Q: What does PBE0-D3(BJ)//ωB97X-D3(BJ) give for gaseous HfH2 (name: hafnium dihydride)?
A: The AEA is 0.59 eV.

Task: estimate the ωB97M-V//ωB97X-D3(BJ) result for gaseous BMe(acac) (name: (acetylacetonato)(methyl)boron) (remark: not checked against measurements; the ion is at best metastable).
Answer: AEA -0.07 eV

Task: estimate the ωB97M-V//ωB97X-D3(BJ) result for gaseous Hf(GeH3)(NMe2)3 (name: tris(dimethylamido)(germyl)hafnium) (remark: not checked against measurements; the ion is at best metastable; a dipole-bound anion wouldn't show in this basis).
Answer: AEA -0.22 eV

Task: estimate the ωB97M-V//ωB97X-D3(BJ) result for gaseous As(NEtMe)2 (name: bis(ethylmethylamido)arsenic) (remark: not checked against measurements).
Answer: AEA 0.88 eV

Task: estimate the PBE0-D3(BJ)//ωB97X-D3(BJ) result for gaseous AgBr (name: silver monobromide).
Answer: AEA 1.57 eV

Task: estimate the PBE0-D3(BJ)//ωB97X-D3(BJ) result for gaseous SbMe2(NHtBu) (name: (tert-butylamido)dimethylantimony) (remark: not checked against measurements; the ion is at best metastable).
Answer: AEA -0.63 eV and vertical electron detachment energy of the anion 0.83 eV

Task: estimate the PBE0-D3(BJ)//ωB97X-D3(BJ) result for gaseous AsMe2(OiPr) (name: isopropoxydimethylarsine) (remark: not checked against measurements; the ion is at best metastable).
Answer: AEA -0.57 eV and vertical electron detachment energy of the anion 0.97 eV

Q: What does B2GP-PLYP-D3(BJ)//ωB97X-D3(BJ) give for gaseous MoCl(NCMe)2 (name: bis(acetonitrile)chloromolybdenum) (remark: not checked against measurements; the ion may have a lower form)?
A: The AEA is 1.44 eV.

Task: estimate the PBE0-D3(BJ)//ωB97X-D3(BJ) result for gaseous W(CO)3 (name: tricarbonyltungsten).
Answer: AEA 1.84 eV

Q: What does ωB97M-V//ωB97X-D3(BJ) give for gaseous Fe(CO)4(PF3) (name: tetracarbonyl(trifluorophosphine)iron) (remark: not checked against measurements; the double hybrid and the other functionals disagree; the ion is at best metastable)?
A: The AEA is 0.76 eV and the vertical electron detachment energy of the anion is 2.00 eV.

Task: estimate the r2SCAN-D4//ωB97X-D3(BJ) result for gaseous Fe(C6H6)(C4H6) (name: (benzene)(butadiene)iron) (remark: not checked against measurements; the double hybrid and the other functionals disagree; the ion is at best metastable).
Answer: AEA -0.08 eV and vertical electron detachment energy of the anion 1.31 eV

Task: estimate the CCSD(T)//ωB97X-D3(BJ) result for gaseous FeH(CO)3 (name: tricarbonylhydridoiron) (remark: not checked against measurements; a ground state's spin is unsure; spin-contaminated).
Answer: AEA 1.74 eV and vertical electron detachment energy of the anion 2.85 eV

Q: What does ωB97M-V//ωB97X-D3(BJ) give for gaseous ScCl3(NCMe) (name: (acetonitrile)trichloroscandium) (remark: not checked against measurements)?
A: The AEA with rearrangement upon electron attachment is 1.44 eV and the vertical detachment energy of the rearranged anion is 3.37 eV.

Q: What does CCSD(T)//ωB97X-D3(BJ) give for gaseous MoCl2(PMe3) (name: dichloro(trimethylphosphine)molybdenum) (remark: not checked against measurements; a ground state's spin is unsure)?
A: The AEA is 0.94 eV and the vertical electron detachment energy of the anion is 1.62 eV.

Q: What does B2GP-PLYP-D3(BJ)//ωB97X-D3(BJ) give for gaseous Hf(NHMe)(NMe2)3 (name: tris(dimethylamido)(methylamido)hafnium) (remark: not checked against measurements; the ion is at best metastable)?
A: The AEA is -0.72 eV and the vertical electron detachment energy of the anion is 0.25 eV.

Q: What does ωB97M-V//ωB97X-D3(BJ) give for gaseous S(OtBu) (name: (tert-butoxo)sulfur) (remark: not checked against measurements)?
A: The AEA is 1.61 eV.